First-principles data

methylated a-SiO2 slab modeling SiOCH, bearing 2.8 Si-CH3 groups and 1.4 OH groups per nm², reaction CF3COOH → O2CCF3* + H* (opening one of the surface's Si-O bonds), surface cell area 1.45 nm²; r2SCAN+rVV10 (remark: one patch of a glass that a learned potential made; the slab may have a lower form); H–O separation at the saddle point for the bond that forms: 0.99 Å; O–Si separation at the saddle point for the bond that forms: 1.77 Å; O–H separation at the saddle point for the bond that breaks: 1.66 Å; O–Si separation at the saddle point for the bond that breaks: 2.29 Å; lower limit on the imaginary-mode wavenumber at the TS: 105 1/cm